DFT results

| Compound | Symmetry | Case | Functional | Change of the net moment by a vacancy [μB] |
|---|---|---|---|---|
| orthorhombic SrAu$_2$ | #74 | neutral V$_{Sr}$ center | r2SCAN | 0.00 |